## Zn3CdSSe2Te [#8]
optB88-vdW results
remark: doubtful: it includes the strain energy of another functional's geometry
formation energy from the elements: -0.6 eV per atom

## Na2InYI6 [#146]
r²SCAN+D3(BJ) results
formation energy from the elements: -1.5 eV per atom